Calculated properties

r2SCAN+rVV10 predicts that the reaction [C4H9S]* + AlMe2(OiPr) → Me* + [C4H9S]AlMe(OiPr)* (AlMe2(OiPr) = isopropoxodimethylaluminium) at a full inhibitor layer of butanethiol (bound by BuSH → C4H9S* + ½ H2; 5.7 per nm²), less one molecule per cell, on bare Ru(0001) (1.57 nm² cell) has a QTAIM charge of the reacting Ru atom at the transition state of -0.41 e, a QTAIM charge of the reacting S atom at the transition state of -0.38 e, a QTAIM charge of the reacting Al atom at the transition state of 2.27 e and a QTAIM charge of the reacting C atom at the transition state of -0.33 e.